Calculations on Fe2NiB (space group I-4) (uniaxial [100] strain of +1.5%) with r²SCAN yield a cell length c of 4.223 Å, a ρ_calc of 7.758 g/cm3, an average nearest-neighbor distance of 2.133 Å, a shortest bond length from Ni to its first coordination sphere of 2.111 Å, a first-shell Ni bond distance (max.) of 2.730 Å and a strain averaged over the two transverse directions of -0.520 %. With r²SCAN+rVV10, we obtain for Sn2PtTe6 (space group P-3m1) (-2.4% (10-10) biaxial strain) a cell length c of 17.80 Å, a ρ_calc of 7.661 g/cm3, an average nearest-neighbor distance of 2.863 Å, a shortest bond length from Te to its first coordination sphere of 2.698 Å, a first-shell Te bond distance (max.) of 3.533 Å and a lattice strain Δd/d0 of the (10-10) planes of 1.909 %.